First-principles data

* EuHBr in P4/nmm, T = 300 K: r2SCAN meta-GGA lattice thermal conductivity within one 100 nm grain (a) 2.9 W/(m K), lattice thermal conductivity within one 100 nm grain (b) 2.9 W/(m K), lattice thermal conductivity within one 100 nm grain (c) 1.4 W/(m K)
* Ni₂Si in Pnma: r2SCAN meta-GGA vibrational free energy (50 K) 45 meV/atom, vibrational free energy (100 K) 43 meV/atom, vibrational free energy (200 K) 31 meV/atom, vibrational free energy (298 K) 9 meV/atom, vibrational free energy (600 K) -98 meV/atom, vibrational free energy (1000 K) -298 meV/atom
* RuPtCoO₆ in P3̄1c, T = 600 K: r²SCAN+U cubic forces at classical thermal displacements percent of harmonic 21, four phonon percent of heat carrying phonons scattering 7, tunnelling percent of conductivity 9
* Zr(PO4)F in C2/c: r2SCAN meta-GGA isochoric specific heat at 298 K 0.581 J/(g K)